Calculated properties

Crystal	Method	Remark	Minimum bond length from adsorbed-species silicon to surface titanium [Å]	Nearest-neighbour distance from adsorbate Si to surface Si [Å]	Minimum bond length from adsorbed-species hydrogen to surface titanium [Å]	max. Si-H bond length (adsorbate) [Å]	Longest Si–Si bond in the adsorbed species [Å]
Si/Ti-terminated Ti5Si3(0001) with adsorbed SiH3SiH2SiH2	rev-vdW-DF2	the program warned about an electronic state; an adsorbate has partly split; some starts fell apart, so it may be short-lived	2.54	2.66	1.86	1.64	2.71